Computed values

## Ti2NbGe2Si4 (C222)
MACE-MPA-0 (machine-learned potential) results
E_form: -0.5 eV atom⁻¹

## monoclinic CuBi₂F₈ (No. 12)
DFT-r2SCAN results
remark: doubtful
electron effective mass: 3.12 mₑ